First-principles data

formula & system & functional & result \\
\hline
rock-salt Al₀.₆₇Sc₀.₃₃N doped with 12.5 at.% B (cation basis) & 0 GPa, Al₂₆Sc₁₆B₆N₄₈ quasirandom supercell, single configuration & r2SCAN+rVV10 & effective coordination number of N 3.8; mean bond length around N 1.873 Å \\
planar-constrained hexagonal h-GaN with 25% of the cations replaced by Mg and 12.5% by Ta & 0 GPa, Ga₃₀Mg₁₂Ta₆N₄₈ quasirandom supercell, single configuration & r2SCAN+rVV10 & effective coordination number of N 4.2; mean bond length around N 2.017 Å \\
zb-AlN:Ca,Si with Ca on 8.33% and Si on 8.33% of cation sites & 0 GPa, Al₄₀Ca₄Si₄N₄₈ quasirandom supercell, single configuration & r2SCAN+rVV10 & effective coordination number of N 3.7; mean bond length around N 1.885 Å \\
planar-constrained hexagonal h-AlN with 25% of the cations replaced by Zn and 25% by Ti & 0 GPa, Al₂₄Zn₁₂Ti₁₂N₄₈ quasirandom supercell, single configuration & r2SCAN+rVV10 & effective coordination number of N 4.4; mean bond length around N 1.981 Å \\
rock salt-type AlN:Zn,Mo (12.5% Zn, 4.17% Mo, relative to all cations) & 0 GPa, Al₄₀Zn₆Mo₂N₄₈ quasirandom supercell, single configuration & r2SCAN+rVV10 & effective coordination number of N 5.8; mean bond length around N 2.036 Å \\
wurtzite Al₀.₆₇Sc₀.₃₃N with Zn on 2.08% of the cation sites and O on 2.08% of the anion sites & 0 GPa, Al₃₁Sc₁₆ZnN₄₇O quasirandom supercell, single configuration & r2SCAN+rVV10 & effective coordination number of N 3.8; mean bond length around N 1.946 Å; effective coordination number of O 3.9; mean bond length around O 1.989 Å \\
zinc blende Al₀.₈₃Sc₀.₁₇N doped with 8.33% Ga on the cation sites & 0 GPa, Al₃₆Sc₈Ga₄N₄₈ quasirandom supercell, single configuration & r2SCAN+rVV10 & effective coordination number of N 3.9; mean bond length around N 1.923 Å \\
rock salt-type AlN:Ca,Ge (12.5% Ca, 12.5% Ge, relative to all cations) & 0 GPa, Al₃₆Ca₆Ge₆N₄₈ quasirandom supercell, single configuration & r2SCAN+rVV10 & effective coordination number of N 5.5; mean bond length around N 2.058 Å \\
layered hexagonal Al₀.₇₅Sc₀.₂₅N doped with 16.7 cat% La, held flat & 0 GPa, Al₂₈Sc₁₂La₈N₄₈ quasirandom supercell, single configuration & r2SCAN+rVV10 & effective coordination number of N 3.7; mean bond length around N 2.020 Å \\
wurtzite GaN co-doped with Ca (16.7% of cation sites) and Ge (16.7% of cation sites) & 0 GPa, Ga₃₂Ca₈Ge₈N₄₈ quasirandom supercell, single configuration & r2SCAN+rVV10 & effective coordination number of N 3.5; mean bond length around N 1.947 Å \\
zinc blende GaN with Zn on 16.7% of the cation sites and Nb on 8.33% of the cation sites & stress-free, one quasi-random Ga36Zn8Nb4N48 cell & r2SCAN+rVV10 & effective coordination number of N 3.9; mean bond length around N 1.957 Å \\
wurtzite Ga0.75Sc0.25N with Y on 16.7% of the cation sites & stress-free, one quasi-random Ga28Sc12Y8N48 cell & r2SCAN+rVV10 & effective coordination number of N 3.7; mean bond length around N 2.019 Å \\
wurtzite GaN co-doped with Zn (16.7% of cation sites) and Ti (16.7% of cation sites) & (0001) film, biaxial strain ε = 0%, one quasi-random cation arrangement in a Ga₃₂Zn₈Ti₈N₄₈ cell & r2SCAN+rVV10 & effective coordination number of N 3.9; mean bond length around N 1.952 Å \\
wurtzite AlN with Mg on 12.5% of the cation sites and Hf on 12.5% of the cation sites, with the dopants confined to every second basal plane & stress-free, Al36Mg6Hf6N48 cell & r2SCAN+rVV10 & effective coordination number of N 3.9; mean bond length around N 1.929 Å \\
wurtzite GaN with Mg on 25% of the cation sites and Nb on 12.5% of the cation sites & stress-free, one quasi-random Ga30Mg12Nb6N48 cell & r2SCAN+rVV10 & effective coordination number of N 3.9; mean bond length around N 1.974 Å \\
wurtzite AlN co-doped with Ca (16.7% of cation sites) and Si (16.7% of cation sites) & (0001) film, biaxial strain ε = +3%, one quasi-random cation arrangement in an Al₃₂Ca₈Si₈N₄₈ cell & r2SCAN+rVV10 & effective coordination number of N 3.3; mean bond length around N 1.892 Å \\
planar-constrained hexagonal h-GaN with 25% of the cations replaced by Zn and 25% by Hf & 0 GPa, Ga₂₄Zn₁₂Hf₁₂N₄₈ quasirandom supercell, single configuration & r2SCAN+rVV10 & effective coordination number of N 3.9; mean bond length around N 2.025 Å \\
wurtzite AlN co-doped with Mg (8.33% of cation sites) and Hf (8.33% of cation sites) & (0001) film, biaxial strain ε = +2%, one quasi-random cation arrangement in an Al₄₀Mg₄Hf₄N₄₈ cell & r2SCAN+rVV10 & effective coordination number of N 3.9; mean bond length around N 1.931 Å \\
Mg-doped rocksalt Al₀.₇₅Sc₀.₂₅N with 12.5% cation substitution and charge-compensating vacancies on 4.17% of the nitrogen sites & 0 GPa, Al₃₀Sc₁₂Mg₆N₄₆ quasirandom supercell, single configuration & r2SCAN+rVV10 & effective coordination number of N 5.6; mean bond length around N 2.079 Å \\
wurtzite AlN co-doped with Zn (8.33% of cation sites) and Hf (8.33% of cation sites) & (0001) film, biaxial strain ε = -3%, one quasi-random cation arrangement in an Al₄₀Zn₄Hf₄N₄₈ cell & r2SCAN+rVV10 & effective coordination number of N 3.9; mean bond length around N 1.884 Å \\
layered hexagonal Al₀.₆₇Sc₀.₃₃N with Si donors on 18.8% of the cation sublattice and compensating metal-site vacancies on 6.25% of it, flat layers imposed & 0 GPa, Al₂₀Sc₁₆Si₉N₄₈ quasirandom supercell, single configuration & r2SCAN+rVV10 & effective coordination number of N 3.8; mean bond length around N 1.946 Å \\
layered hexagonal Al₀.₇₅Sc₀.₂₅N doped with 8.33 cat% B, held flat & lattice-matched in plane to wurtzite (0001), biaxially strained by 0%, one SQS supercell (Al₃₂Sc₁₂B₄N₄₈) & r2SCAN+rVV10 & effective coordination number of N 3.1; mean bond length around N 1.817 Å \\
rock salt Al0.83Sc0.17N with Y on 4.17% of the cation sites & stress-free, one quasi-random Al38Sc8Y2N48 cell & r2SCAN+rVV10 & effective coordination number of N 5.8; mean bond length around N 2.075 Å \\
layered hexagonal Al₀.₆₇Sc₀.₃₃N doped with 16.7 cat% B, held flat & lattice-matched in plane to wurtzite (0001), biaxially strained by -2%, one SQS supercell (Al₂₄Sc₁₆B₈N₄₈) & r2SCAN+rVV10 & effective coordination number of N 2.5; mean bond length around N 1.718 Å \\